DFT results

Ti2Fe5 (space group No. 191) | r2SCAN meta-GGA | volume per atom 13.2 Å³/atom